DFT results

According to MACE-MPA-0 (machine-learned potential), In3VNi2Se6 (P-62m) has an elastic Debye temperature θD of 170.2 K.